Simulation summary

Compound	experimental value	Theory	Static dielectric constant
β-silicon carbide	static permittivity 9.7 (3C, 300 K)	DFT (r2SCAN)	9.8